Relaxed structures from a DFT study of interstitial Li at the 30° Shockley partial in C (Fd-3m)

They can include metastable forms and reference structures, such as a clean host or a free molecule. Learned potentials proposed many of the starting structures, and made any amorphous part.

The defect in the dipole's cell (C576Li, net moment 1 μB), relaxed in r2SCAN:
577
Lattice="13.4648 -12.3769 0.6472 12.7765 12.3769 -0.4994 0 0 10.0687" pbc="T T T"
C 7.861 4.353 -0.155
C 7.862 5.913 -0.166
C 10.814 3.851 -0.055
C 16.619 4.385 -0.082
C 12.258 5.908 -0.05
C 16.61 5.915 -0.089
C 9.334 6.425 -0.1
C 18.055 6.433 -0.131
C 9.352 7.975 -0.076
C 9.402 1.782 -0.024
C 13.774 1.801 0.006
C 10.848 2.309 -0.018
C 15.209 2.323 -0.02
C 15.18 3.862 -0.049
C 12.268 4.367 -0.044
C 13.712 6.422 -0.048
C 13.722 7.961 -0.031
C 10.825 8.483 -0.031
C 15.171 8.471 -0.042
C 10.868 10.027 0.024
C 15.195 10.011 -0.004
C 12.336 10.544 0.041
C 8.116 -0.292 0.133
C 9.508 0.237 0.075
C 8.142 -1.854 0.205
C 18.396 -4.351 0.312
C 6.736 -3.941 0.31
C 6.735 -2.455 0.302
C 5.281 -4.428 0.373
C 19.897 -3.858 0.425
C 3.852 -1.859 0.47
C 20.013 -2.374 0.554
C 3.885 -0.281 0.562
C 2.504 0.251 0.627
C 21.445 -1.837 0.693
C 2.629 1.816 0.745
C 25.881 -0.264 0.77
C 24.462 0.265 0.809
C 4.13 2.318 0.807
C 21.552 -0.22 0.925
C 4.162 3.864 0.866
C 21.67 2.389 0.995
C 21.683 3.912 1.007
C 5.645 4.357 0.981
C 20.233 1.905 1.113
C 8.609 3.84 1.144
C 18.788 4.412 1.105
C 18.783 5.931 1.103
C 7.134 6.426 1.067
C 6.026 -0.436 1.202
C 7.183 1.745 1.156
C 15.947 1.812 1.239
C 8.639 2.293 1.189
C 17.374 2.342 1.191
C 13.003 3.854 1.223
C 17.351 3.879 1.163
C 10.073 4.362 1.183
C 14.449 4.371 1.211
C 10.067 5.909 1.176
C 14.439 5.909 1.205
C 11.53 6.422 1.205
C 15.886 6.423 1.184
C 11.545 7.966 1.227
C 15.89 7.955 1.195
C 13.006 8.479 1.241
C 14.576 -0.256 1.324
C 18.902 -0.223 1.302
C 11.657 0.251 1.329
C 16.006 0.268 1.293
C 11.593 1.795 1.264
C 13.036 2.313 1.254
C 13.041 10.022 1.286
C 14.495 10.538 1.284
C 11.75 -10.542 1.389
C 13.207 -10.027 1.389
C 13.24 -8.484 1.431
C 14.703 -7.973 1.447
C 11.789 -4.375 1.448
C 13.235 -3.858 1.437
C 13.2 -2.317 1.402
C 10.287 -1.815 1.415
C 14.642 -1.799 1.39
C 10.226 -0.272 1.358
C 7.346 0.203 1.351
C 10.351 -7.959 1.47
C 10.354 -6.426 1.479
C 14.715 -6.429 1.464
C 11.802 -5.912 1.459
C 16.18 -5.917 1.495
C 16.173 -4.369 1.482
C 8.886 -3.882 1.494
C 17.639 -3.849 1.522
C 8.861 -2.345 1.462
C 17.619 -2.306 1.462
C 19.099 -1.785 1.538
C 20.224 0.436 1.488
C 19.123 -6.455 1.626
C 7.457 -5.936 1.557
C 7.451 -4.416 1.554
C 6.009 -1.909 1.55
C 20.615 -4.404 1.717
C 4.558 -3.916 1.657
C 4.573 -2.392 1.673
C 22.102 -3.889 1.829
C 4.737 0.214 1.796
C 22.173 -2.338 1.913
C 1.784 -0.271 1.868
C 0.366 0.259 1.906
C 23.643 -1.828 1.953
C 23.752 -0.257 2.058
C 22.373 0.28 2.129
C 4.865 1.765 2.061
C 22.394 1.859 2.203
C 6.386 2.246 2.306
C 6.386 3.821 2.291
C 19.503 3.938 2.349
C 20.96 4.425 2.289
C 18.097 1.848 2.447
C 19.504 2.451 2.357
C 7.863 4.348 2.366
C 16.623 4.383 2.434
C 7.864 5.905 2.355
C 16.612 5.915 2.427
C 9.335 6.422 2.422
C 18.058 6.432 2.386
C 9.353 7.972 2.446
C 18.124 0.283 2.516
C 9.393 1.781 2.497
C 13.777 1.801 2.522
C 10.845 2.307 2.501
C 15.213 2.321 2.497
C 10.813 3.849 2.463
C 15.182 3.861 2.468
C 12.267 4.366 2.473
C 12.259 5.908 2.467
C 13.713 6.422 2.469
C 13.724 7.963 2.487
C 10.826 8.483 2.492
C 15.177 8.474 2.475
C 10.873 10.029 2.549
C 15.208 10.016 2.511
C 13.913 -10.55 2.635
C 12.46 -1.805 2.649
C 12.404 -0.261 2.595
C 16.731 -0.245 2.574
C 9.468 0.239 2.605
C 13.836 0.257 2.573
C 12.336 10.544 2.567
C 11.051 -10.013 2.676
C 15.386 -10.035 2.658
C 11.072 -8.474 2.709
C 15.424 -8.491 2.707
C 12.522 -7.965 2.7
C 12.529 -6.425 2.713
C 13.984 -5.913 2.717
C 9.618 -4.386 2.74
C 13.972 -4.372 2.706
C 11.057 -3.865 2.707
C 15.428 -3.857 2.716
C 11.025 -2.325 2.674
C 15.393 -2.315 2.671
C 8.118 -1.835 2.726
C 16.844 -1.79 2.673
C 8.024 -0.301 2.661
C 16.9 -7.988 2.757
C 8.184 -6.436 2.792
C 16.913 -6.436 2.775
C 9.629 -5.918 2.75
C 18.386 -5.926 2.844
C 18.387 -4.365 2.828
C 6.717 -3.899 2.832
C 6.701 -2.354 2.823
C 5.278 -4.419 2.891
C 19.867 -3.845 2.91
C 19.868 -2.27 2.901
C 3.887 -1.858 2.984
C 21.416 -1.785 3.137
C 3.99 -0.301 3.067
C 2.551 0.246 3.127
C 20.273 0.427 3.178
C 25.874 -0.263 3.301
C 21.59 -0.225 3.338
C 24.455 0.268 3.339
C 2.64 1.811 3.256
C 4.135 2.31 3.319
C 4.165 3.861 3.38
C 20.257 1.903 3.536
C 21.679 2.397 3.493
C 21.687 3.917 3.519
C 5.646 4.356 3.497
C 18.787 4.415 3.631
C 18.782 5.933 3.627
C 7.125 6.44 3.573
C 7.161 1.737 3.684
C 8.632 2.287 3.71
C 17.373 2.342 3.711
C 8.605 3.836 3.663
C 13.003 3.854 3.739
C 17.35 3.88 3.684
C 10.071 4.36 3.702
C 14.449 4.372 3.727
C 10.066 5.907 3.694
C 14.438 5.908 3.721
C 11.53 6.421 3.723
C 15.884 6.423 3.7
C 11.544 7.965 3.745
C 15.889 7.954 3.713
C 14.573 -0.256 3.846
C 18.967 -0.208 3.752
C 11.659 0.251 3.837
C 16.001 0.266 3.817
C 11.594 1.795 3.779
C 15.946 1.812 3.759
C 13.035 2.314 3.769
C 13.007 8.478 3.758
C 13.044 10.022 3.802
C 14.499 10.538 3.799
C 11.749 -10.541 3.911
C 13.206 -10.026 3.91
C 13.24 -8.483 3.949
C 13.198 -2.318 3.918
C 10.288 -1.815 3.926
C 14.641 -1.8 3.907
C 10.233 -0.271 3.865
C 7.27 0.201 3.936
C 10.353 -7.956 3.986
C 14.703 -7.972 3.965
C 10.355 -6.425 3.996
C 14.714 -6.428 3.982
C 11.802 -5.912 3.976
C 16.179 -5.917 4.013
C 11.789 -4.374 3.965
C 16.17 -4.368 3.999
C 8.887 -3.882 4.005
C 13.234 -3.859 3.954
C 17.637 -3.846 4.04
C 8.862 -2.345 3.974
C 17.608 -2.295 3.984
C 19.084 -1.747 4.025
C 19.12 -6.454 4.141
C 7.457 -5.935 4.067
C 7.451 -4.416 4.061
C 20.599 -4.369 4.219
C 4.554 -3.919 4.179
C 4.563 -2.399 4.209
C 5.983 -1.905 4.161
C 22.082 -3.871 4.336
C 22.114 -2.317 4.403
C 1.796 -0.271 4.375
C 4.658 0.22 4.38
C 0.377 0.259 4.413
C 23.609 -1.817 4.46
C 5.97 -0.433 4.526
C 23.695 -0.251 4.585
C 22.255 0.298 4.643
C 4.843 1.775 4.59
C 22.356 1.856 4.719
C 6.378 2.259 4.827
C 6.382 3.827 4.809
C 20.962 4.418 4.805
C 19.535 2.354 4.867
C 19.521 3.898 4.86
C 7.859 4.354 4.881
C 16.618 4.388 4.949
C 7.858 5.918 4.868
C 16.61 5.917 4.943
C 9.33 6.429 4.934
C 18.055 6.434 4.902
C 18.208 0.303 5.016
C 9.402 1.782 5.011
C 13.772 1.802 5.037
C 18.115 1.838 4.957
C 10.848 2.309 5.017
C 15.207 2.324 5.011
C 10.814 3.85 4.98
C 15.179 3.863 4.983
C 12.268 4.367 4.99
C 12.258 5.908 4.985
C 13.712 6.422 4.987
C 9.342 7.981 4.957
C 13.722 7.961 5.004
C 10.819 8.486 5.004
C 15.172 8.471 4.993
C 15.196 10.011 5.031
C 13.918 -10.55 5.149
C 12.394 -0.261 5.111
C 16.762 -0.242 5.076
C 9.507 0.237 5.109
C 13.825 0.258 5.088
C 10.858 10.03 5.057
C 12.332 10.546 5.077
C 11.037 -10.018 5.194
C 15.389 -10.036 5.173
C 11.066 -8.477 5.227
C 15.426 -8.492 5.223
C 12.52 -7.967 5.217
C 12.528 -6.426 5.231
C 13.983 -5.914 5.234
C 13.97 -4.372 5.222
C 11.054 -3.864 5.224
C 15.425 -3.855 5.232
C 11.02 -2.324 5.19
C 15.386 -2.311 5.186
C 8.141 -1.853 5.239
C 12.453 -1.805 5.164
C 16.837 -1.786 5.188
C 8.115 -0.292 5.167
C 16.901 -7.989 5.273
C 8.182 -6.435 5.309
C 16.912 -6.436 5.291
C 9.627 -5.917 5.268
C 9.615 -4.385 5.257
C 18.38 -4.36 5.343
C 6.736 -3.941 5.345
C 6.735 -2.454 5.337
C 18.383 -5.924 5.36
C 5.281 -4.428 5.407
C 19.854 -3.829 5.419
C 19.848 -2.25 5.385
C 3.853 -1.859 5.505
C 3.885 -0.281 5.598
C 21.375 -1.771 5.652
C 2.505 0.252 5.662
C 25.879 -0.263 5.805
C 24.46 0.267 5.842
C 2.629 1.816 5.78
C 4.13 2.318 5.841
C 21.504 -0.218 5.909
C 4.162 3.865 5.901
C 21.667 2.391 6.025
C 21.682 3.914 6.041
C 5.644 4.36 6.016
C 20.228 1.913 6.138
C 18.786 4.417 6.137
C 18.782 5.934 6.136
C 7.121 6.448 6.088
C 6.026 -0.436 6.237
C 7.183 1.745 6.191
C 8.639 2.294 6.223
C 17.366 2.358 6.215
C 8.608 3.842 6.177
C 17.346 3.887 6.191
C 10.071 4.364 6.217
C 14.449 4.372 6.245
C 10.064 5.912 6.209
C 14.438 5.909 6.239
C 11.528 6.424 6.239
C 15.885 6.424 6.217
C 15.89 7.955 6.229
C 18.879 -0.194 6.316
C 15.992 0.274 6.318
C 11.592 1.795 6.298
C 15.94 1.818 6.267
C 13.034 2.314 6.287
C 13.003 3.854 6.257
C 11.541 7.968 6.26
C 13.003 8.48 6.274
C 13.038 10.023 6.319
C 14.494 10.538 6.318
C 11.749 -10.541 6.423
C 13.207 -10.027 6.424
C 13.192 -2.317 6.431
C 10.287 -1.815 6.449
C 14.627 -1.799 6.417
C 10.226 -0.272 6.392
C 14.566 -0.253 6.351
C 7.346 0.203 6.386
C 11.656 0.252 6.363
C 13.24 -8.484 6.465
C 10.351 -7.958 6.505
C 14.702 -7.973 6.482
C 10.354 -6.426 6.513
C 14.713 -6.429 6.499
C 11.801 -5.912 6.493
C 16.177 -5.917 6.53
C 11.787 -4.375 6.482
C 16.165 -4.369 6.516
C 8.886 -3.882 6.528
C 13.232 -3.859 6.47
C 8.861 -2.345 6.497
C 17.584 -2.297 6.493
C 19.048 -1.747 6.514
C 20.207 0.439 6.485
C 7.456 -5.934 6.591
C 7.451 -4.415 6.588
C 17.626 -3.846 6.555
C 6.009 -1.909 6.585
C 19.118 -6.45 6.659
C 20.591 -4.358 6.735
C 4.558 -3.915 6.691
C 4.574 -2.392 6.707
C 22.077 -3.869 6.849
C 4.738 0.214 6.83
C 22.104 -2.323 6.913
C 1.784 -0.27 6.903
C 0.365 0.259 6.94
C 23.611 -1.821 6.97
C 23.737 -0.257 7.083
C 22.355 0.277 7.14
C 4.865 1.766 7.096
C 22.388 1.856 7.231
C 6.386 2.248 7.34
C 6.386 3.824 7.324
C 20.958 4.426 7.323
C 19.496 2.46 7.381
C 19.5 3.943 7.381
C 7.86 4.354 7.396
C 7.859 5.918 7.383
C 9.33 6.429 7.45
C 18.057 6.433 7.42
C 18.082 0.337 7.506
C 9.393 1.781 7.531
C 18.077 1.874 7.462
C 10.845 2.307 7.535
C 15.209 2.324 7.529
C 10.812 3.85 7.497
C 15.181 3.863 7.501
C 12.267 4.367 7.507
C 16.621 4.386 7.468
C 12.258 5.909 7.501
C 16.611 5.916 7.462
C 13.713 6.422 7.503
C 9.344 7.982 7.473
C 13.723 7.963 7.52
C 10.819 8.486 7.52
C 15.176 8.474 7.509
C 15.207 10.016 7.545
C 12.402 -0.26 7.629
C 16.701 -0.229 7.591
C 9.468 0.239 7.64
C 13.832 0.259 7.606
C 13.775 1.802 7.555
C 10.856 10.03 7.573
C 12.328 10.545 7.595
C 13.912 -10.55 7.669
C 11.047 -10.014 7.708
C 15.386 -10.034 7.693
C 11.07 -8.475 7.743
C 15.424 -8.491 7.742
C 12.521 -7.966 7.734
C 12.528 -6.426 7.748
C 13.968 -4.372 7.74
C 11.056 -3.864 7.742
C 15.419 -3.855 7.748
C 11.024 -2.325 7.708
C 15.364 -2.31 7.693
C 12.457 -1.804 7.682
C 16.79 -1.786 7.69
C 8.024 -0.301 7.695
C 16.899 -7.987 7.791
C 8.184 -6.435 7.827
C 16.912 -6.434 7.809
C 9.628 -5.917 7.785
C 13.982 -5.914 7.751
C 9.617 -4.386 7.775
C 8.119 -1.835 7.761
C 18.382 -5.921 7.878
C 5.278 -4.419 7.925
C 18.377 -4.356 7.86
C 6.717 -3.898 7.866
C 19.845 -3.821 7.942
C 6.702 -2.353 7.858
C 19.81 -2.248 7.882
C 3.887 -1.858 8.019
C 3.99 -0.301 8.101
C 21.383 -1.785 8.168
C 2.551 0.247 8.161
C 20.251 0.442 8.153
C 25.869 -0.263 8.331
C 2.64 1.812 8.291
C 21.574 -0.224 8.352
C 24.448 0.267 8.369
C 4.135 2.311 8.353
C 4.165 3.862 8.414
C 21.674 2.394 8.523
C 5.646 4.359 8.531
C 20.247 1.904 8.557
C 21.685 3.915 8.553
C 7.126 6.446 8.604
C 18.863 -0.175 8.686
C 7.161 1.738 8.718
C 8.632 2.288 8.742
C 17.367 2.35 8.743
C 8.605 3.838 8.695
C 17.348 3.883 8.72
C 10.071 4.362 8.733
C 18.786 4.414 8.666
C 10.065 5.91 8.726
C 18.782 5.933 8.662
C 15.884 6.423 8.735
C 15.888 7.953 8.748
C 15.992 0.272 8.849
C 11.594 1.795 8.814
C 15.941 1.816 8.794
C 13.036 2.314 8.804
C 13.003 3.854 8.774
C 14.449 4.371 8.762
C 14.438 5.908 8.756
C 11.529 6.423 8.755
C 11.543 7.967 8.776
C 13.005 8.479 8.79
C 13.041 10.022 8.832
C 14.498 10.538 8.831
C 11.745 -10.542 8.944
C 13.204 -10.026 8.944
C 14.635 -1.797 8.941
C 18.899 -1.661 8.853
C 10.233 -0.27 8.9
C 14.568 -0.253 8.881
C 11.66 0.252 8.873
C 13.239 -8.483 8.983
C 10.352 -7.957 9.02
C 14.702 -7.972 9
C 10.355 -6.426 9.031
C 14.714 -6.427 9.016
C 11.801 -5.912 9.011
C 16.179 -5.914 9.047
C 11.788 -4.374 9.001
C 16.17 -4.364 9.034
C 8.887 -3.882 9.04
C 13.234 -3.858 8.989
C 8.863 -2.345 9.009
C 13.196 -2.317 8.954
C 17.557 -2.275 8.976
C 10.289 -1.815 8.961
C 7.27 0.201 8.97
C 7.457 -5.936 9.102
C 7.451 -4.416 9.096
C 17.635 -3.832 9.069
C 19.121 -6.449 9.174
C 4.554 -3.919 9.214
C 4.563 -2.4 9.243
C 5.983 -1.905 9.195
C 20.601 -4.363 9.256
C 22.085 -3.874 9.368
C 22.123 -2.33 9.444
C 1.795 -0.271 9.408
C 4.658 0.22 9.414
C 0.375 0.259 9.446
C 23.61 -1.821 9.492
C 5.97 -0.433 9.56
C 23.695 -0.255 9.616
C 4.843 1.775 9.624
C 22.26 0.296 9.682
Li 20.186 -0.71 9.813
C 22.353 1.855 9.754
C 6.383 3.827 9.842
C 20.961 4.415 9.84
C 6.378 2.259 9.86
C 19.534 2.346 9.902
C 19.522 3.894 9.896
C 18.189 0.304 10.042
C 18.111 1.836 9.993
C 12.396 -0.261 10.149
C 16.759 -0.242 10.113
C 13.828 0.258 10.126
C 13.917 -10.55 10.182
C 11.035 -10.02 10.228
C 15.389 -10.036 10.207
C 11.022 -2.324 10.226
C 15.39 -2.31 10.225
C 12.456 -1.804 10.202
C 16.841 -1.784 10.219
C 11.065 -8.478 10.261
C 15.426 -8.491 10.257
C 12.52 -7.967 10.252
C 16.902 -7.987 10.307
C 8.181 -6.436 10.344
C 12.528 -6.426 10.265
C 16.915 -6.433 10.325
C 9.627 -5.918 10.302
C 13.984 -5.913 10.269
C 9.615 -4.386 10.292
C 13.972 -4.371 10.258
C 11.055 -3.864 10.259
C 15.428 -3.853 10.268
C 18.389 -5.92 10.394
